compound  case  functional  remark  result
clean Mo(110)  reaction Cl* + H* → HCl (ligand's removal by adsorbed hydrogen; following HCl → Cl* + H*), surface cell area 1.12 nm²  r2SCAN+rVV10  not checked against measurements  net reaction energy to the desorbed, separated products 3.11 eV
the reaction cyclo[C(C(CH)(CH2))CCHC(CH2)CHCH]* + O* → cyclo[C(C(C)(CH2))CCHC(CH2)CHCH]* + OH* on Ru(10-15)  -  r2SCAN+rVV10//rev-vdW-DF2  not checked against measurements  surface reaction energy ΔE, each adsorbate in its own cell 0.23 eV
BO* + * → B* + O* on Ir(211), with * a surface site  -  optB88-vdW//rev-vdW-DF2  not checked against measurements  surface reaction energy ΔE, each adsorbate in its own cell 0.31 eV
Si-H-terminated α-cristobalite SiO2(101) (4.9 groups/nm²)  reaction Si-H* + MoCl5 → Si-MoCl4* + HCl, 1.63 nm² surface unit cell  optB88-vdW//r2SCAN+rVV10  not checked against measurements  adsorbed-product state energy with respect to the isolated reactants 0.34 eV; net reaction energy with reactants and products at infinite separation 0.61 eV; desorption energy of the gaseous by-product 0.27 eV
reaction AlCl2* + CuI* → AlCl2I* + Cu* on the Al-terminated θ-CuAl2(001) surface  -  r2SCAN+rVV10//rev-vdW-DF2  this method puts whole depositions too far uphill; the surface itself rearranges  surface reaction energy ΔE, each adsorbate in its own cell 0.14 eV
surface reaction CH3C(O)CHCHCHCH(ads) + O(ads) → CH2C(O)CHCHCHCH(ads) + OH(ads) on Rh(111)  -  rev-vdW-DF2  not checked against measurements  surface reaction energy ΔE, each adsorbate in its own cell 0.02 eV
Ti(N(CH3)2)2Cl2 + Al(CH3)3 → Ti(N(CH3)2)2Cl + Al(CH3)3Cl (all species adsorbed on γ-TiAl(110), Al termination)  -  optB88-vdW//rev-vdW-DF2  this method puts whole depositions too far uphill  surface reaction energy ΔE, each adsorbate in its own cell 0.36 eV